Crystal, Space group, Case, Theory, Remark, Magnetic moment per atom [μB/atom]
Co3Fe2Ge, "P-3m1, trigonal", "(10-10) face, 13.8 Å film", r2SCAN meta-GGA, -, 1.8
NiCo3, "P-6m2, hexagonal", -, HSE06 hybrid DFT, "doubtful: the run may have ended in a false, metastable or unconverged electronic or spin state", 1.5
VFeCo4B8, C2/m, -, r2SCAN meta-GGA, -, 0.2
NiPdCo6, "P3m1, trigonal", -, HSEsol, "doubtful: the run may have ended in a false, metastable or unconverged electronic or spin state", 1.6
Fe3Cr5, "Cmmm, orthorhombic", "(010) face, 9.9 Å film", DFT (PBEsol), doubtful, 0.7
Pt2Fe, "I4/mmm, tetragonal", "(001) face, 11.3 Å film", rVV10, -, 1.2
Co4CrMn7Ge4, "P-43m, cubic", -, LDA (VWN), doubtful, 0.7
CdCl2-type CoCl2, -, "2D sheet, 1 layer", r²SCAN+rVV10, -, 1.0
NiCoSi, "Pnma, orthorhombic", "(110) face, 4.4 Å film", HSE06 hybrid DFT, -, 0.6
BaRuTeO6, P312, -, DFT (PBEsol), -, 0.2
RuLaBa2S3O3, "Fmm2, orthorhombic", -, HSE06 hybrid DFT, -, 0.3
EuPd3, Pm-3m, -, DFT (PBEsol), -, 1.6
Ni8Pt2Fe, "C2/m, monoclinic", "(100) face, 12.3 Å film", r2SCAN meta-GGA, -, 0.9
Ni5Mg, "Cmmm, orthorhombic", -, DFT (PBEsol), -, 0.3
CrRbSe2, "R3m, rhombohedral", -, SCAN+rVV10, -, 0.8
Co7ZnPt, "Imm2, orthorhombic", -, DFT (PBEsol), -, 1.2